We ran rev-vdW-DF2 on a neutral Pt vacancy in Ir3Pt (P4/mmm) (48-atom cell) and found that its N(E) within ~0.4 eV of E_F is 1.061 states/eV per atom.

When InHf5N4 (#12) is calculated with BEEF-vdW, the N(E) within ~0.4 eV of E_F is 0.544 states/eV per atom.

When Hf2RhAu3 (#99) is calculated with DFT-LDA, the N(E) within ~0.4 eV of E_F is 0.444 states/eV per atom.

We ran DFT (r2SCAN) on SrYPt2P2 (#164) and found that its N(E) within ~0.4 eV of E_F is 0.287 states/eV per atom.